β-Si$_{3}$N$_{4}$, Al–vacancy complex (Al$_{Si}$–V$_{N}$), defect charge 0, at the N position coordinated by 3 silicon atoms at 1.73 Å by r²SCAN (remark: the vacancy's electrons may be shared out unevenly) → N Bader charge (mean of 3 atoms, 2.2 Å from defect centre) -2.32 e, net atomic charge from Bader analysis for one Si atom 2.2 Å from the center of the defect 2.24 e, net atomic charge from Bader analysis for one Si atom 2.3 Å from the center of the defect 2.29 e, net atomic charge from Bader analysis for one N atom 2.7 Å from the center of the defect -2.29 e, N Bader charge (mean of 2 atoms, 3.0 Å from defect centre) -2.31 e, Si Bader charge (mean of 2 atoms, 3.1 Å from defect centre) 3.09 e
monoclinic HfO$_{2}$, N–N complex (N$_{i}$–N$_{i}$), charge +2, on the O site with 3 Hf at 2.04 to 2.14 Å, atom: N with 1 N at 1.22 Å, 1 O at 1.36 Å and 3 Hf at 2.30 to 2.95 Å, part of the defect by r²SCAN → QTAIM atomic charge of N in the ground state 0.10 e
(101) face of alpha-cristobalite SiO$_{2}$ carrying 4.9 hydroxyls per square nanometre as single silanols, N atom (in C6H17N3Sn; bonded to 2 C and Sn; accepting an H bond from O; one of 3 alike) of the adsorbed product of the step O-Sn(NMe2)3* + H → O-Sn(NMe2)2(NMeCH2)* + H2 (earlier: Sn(NMe2)4 binds at O-H and loses NMe2 as HNMe2), surface coverage 0.61 nm⁻² by r²SCAN on r²SCAN+rVV10 geometries (remark: the product may have lower forms; less sure, as electrons probably drifted into a level that the hole pulls down) → Bader charge of N with the core hole (hole charge included) -1.17 e, increase in the adsorbate's Bader electron population with the core hole (an overestimate of the charge transfer) 0.13
pristine AlN (10$\bar{1}$0) facet, surface N atom (bonded to 3 Al, and to Si of the adsorbate; 0.1 Å above the adsorbate-free surface's top heavy atom) beside reacted SiH(NMe2)3 (split into C4H13N2Si (on Al and N) and C2H6N (on Al)), surface coverage 1.08 nm⁻² by r²SCAN on r²SCAN+rVV10 geometries (remark: other products may be lower) → Q$_{Bader}$ of N (ground state) -2.38 e, Bader charge of N with the core hole (hole charge included) -1.77 e
Ge, N–N complex (N$_{Ge}$–N$_{Ge}$), at the measured lattice, charge 0, atom: N with 3 Ge at 1.94 Å, part of the defect by r²SCAN → QTAIM atomic charge of N in the ground state -1.38 e
ZnSe [F-43m], N on Se's site at the intrinsic stacking fault on (111), charge -1 by r²SCAN → net atomic charge of N from Bader analysis, site nearest the fault plane -1.48 e, nearest-neighbor distance of N on the site nearest the fault plane 1.963 angstrom, Bader charge of N far from the fault -1.47 e, shortest interatomic distance to N at a site far from the fault 1.963 angstrom
uncovered (110) face of tungsten, N atom (bonded to 3 W of the surface) of reacted NF3 (split into N (on W) and 3 × F (on W)), surface coverage 0.88 nm⁻² by r²SCAN on r²SCAN+rVV10 geometries (remark: other products may be lower) → Q$_{Bader}$ of N (ground state) -1.28 e, Bader charge of N with the core hole (hole charge included) -1.18 e, increase in the adsorbate's Bader electron population with the core hole (an overestimate of the charge transfer) 0.91
uncovered (0001) face of ruthenium, N atom (bonded to 2 C and Ti) of intact adsorbed Ti(NMe2)4, surface coverage 0.99 nm⁻² by r²SCAN on r²SCAN+rVV10 geometries → Q$_{Bader}$ of N (ground state) -1.22 e